DFT results

With r²SCAN+rVV10, we obtain for TaOCl₂ (C2/m) a mean Bader atomic volume of tantalum of 11.3 Å^3, a mean Bader atomic volume of oxygen of 14.3 Å^3 and a mean Bader atomic volume of chlorine of 26.9 Å^3.